Computed values

a free-standing (101) film of 6 cation layers cut from anatase (I41/amd) TiO2, 2×1 cell, bare, doped with 1 N for O and 1 F for O per 39 Å² cell, dopants in the second cation layer
functional: r2SCAN+rVV10
remark: not checked against measurements
mean number of cations bound to N: 3
average bond length around nitrogen: 1.900 Å
⟨q_Bader⟩ of N: -1.35 e
mean number of cations bound to F: 3
average bond length around fluorine: 2.150 Å
⟨q_Bader⟩ of F: -0.79 e